C2(ads) → 2 C(ads) on Mo(110) by harmonic transition-state theory on r²SCAN+rVV10//rev-vdW-DF2 (remark: the same calculation in rev-vdW-DF2 missed its lab check on barriers) → log10 of the forward rate constant in s⁻¹ (200 °C) -5.6, log10 of the forward rate constant in s⁻¹ (300 °C) -2.3, log10 of the forward rate constant in s⁻¹ (400 °C) 0.1, log10 of the backward rate constant in s⁻¹ (300 °C, per site at unit coverages) -1.9
loss of one H atom from adsorbed CH2C(C)CH to the Ru(0001) surface, leaving CH2C(C)C* and H* by harmonic transition-state theory on rev-vdW-DF2 (remark: this method missed its lab check on barriers) → log10 of the forward rate constant in s⁻¹ (200 °C) 6.7, log10 of the forward rate constant in s⁻¹ (300 °C) 7.8, log10 of the forward rate constant in s⁻¹ (400 °C) 8.6, log10 of the backward rate constant in s⁻¹ (300 °C, per site at unit coverages) 8.5